Simulation summary

## UCuAs₂ (space group P4/nmm, #129), (100) surface plane, film 7.8 angstroms in thickness
PBEsol results
total magnetic moment per atom: 0.5 μ_B/atom

## Rh3Ag4 (space group I4/mmm)
r2SCAN results
total magnetic moment per atom: 0.1 μ_B/atom

## MnBiSe₂Br, film with its surfaces parallel to the (001) planes, ~13 Å thick, outermost Bi replaced by As
HSE12 results
total magnetic moment per atom: 1.0 μ_B/atom

## CoCu₂Al₂ (space group I4mm, #107), (110) surface plane, film 6.3 angstroms in thickness
PBEsol results
total magnetic moment per atom: 0.1 μ_B/atom

## YFePdSi₂ (space group I4̄m2, #119), (100) surface plane, film 7.9 angstroms in thickness
HSE06 results
total magnetic moment per atom: 0.5 μ_B/atom

## MgCoO3 (space group R-3), (0001) surface, 18.0 Å film
vdW-DF results
total magnetic moment per atom: 0.2 μ_B/atom

## dititanium carbide (Ti₂C), film with its surfaces parallel to the (100) planes, ~10 Å thick, outermost Ti replaced by Zr
rMS-RPBEl results
total magnetic moment per atom: 0.1 μ_B/atom

## samarium oxybromide (SmOBr) (space group P4/nmm, #129), (100) surface plane, film 3.9 angstroms in thickness
PBEsol results
total magnetic moment per atom: 1.7 μ_B/atom

## rock salt neptunium monosulfide, (001) surface plane, film 5.4 angstroms in thickness
PBEsol results
total magnetic moment per atom: 2.1 μ_B/atom

## Cu₄MnSe₄ (space group I4̄2m, #121), (001) surface plane, film 22.2 angstroms in thickness
optPBE-vdW results
total magnetic moment per atom: 0.3 μ_B/atom

## WCr₂, film with its surfaces parallel to the (001) planes, ~13 Å thick
MS1 results
remark: doubtful
total magnetic moment per atom: 0.5 μ_B/atom

## molybdenum dioxide (MoO₂) (space group Fm3̄m, #225)
HSE06 results
total magnetic moment per atom: 0.7 μ_B/atom

## manganese monogermanide (MnGe) (space group P6/mmm, #191), (101̄0) surface plane, film 7.2 angstroms in thickness
PBEsol results
total magnetic moment per atom: 1.0 μ_B/atom

## MoCo₅ (space group P6̄2m, #189), (101̄0) surface plane, film 11.3 angstroms in thickness
r2SCAN+rVV10 results
remark: doubtful
total magnetic moment per atom: 1.2 μ_B/atom

## chromium diarsenide (CrAs₂) (space group C2/m, #12), (100) surface plane, film 15.3 angstroms in thickness
LDA results
total magnetic moment per atom: 0.1 μ_B/atom

## RhNi (space group I4₁/amd, #141), (100) surface plane, film 5.4 angstroms in thickness
HSEsol results
remark: doubtful
total magnetic moment per atom: 1.1 μ_B/atom